We ran DFT (PBEsol) on Sc5RuAl4 in P4/mmm (remark: without LO-TO splitting) and found that its ω_max(Γ) is 322 cm^-1.